DFT results

PBEsol predicts that Hf6FeGa2 (space group P-62m) has a DOS within ~0.2 eV of E_F of 1.058 states/eV per atom.

PBE+U predicts that Ni2InCrO5 (space group Cmcm, #63) has a ΔE_f of -1.5 eV per atom.

HSEsol gives VCoSi (space group F-43m, #216) ((001)-plane biaxial strain: +1%) a computed minimum direct energy gap of 1.833 eV.

PBE gives Fe3Ni2 (space group P4/mmm, #123) ((001)-plane biaxial strain: -2.4%) a unit-cell edge length a of 2.436 angstrom, a c-axis lattice parameter of 18.70 angstrom, a ρ of 8.523 g cm⁻³, an average nearest-neighbor distance of 2.436 angstrom, a min. Ni–1NN distance of 2.436 angstrom and a largest Ni–ligand distance in the first coordination shell of 2.524 angstrom.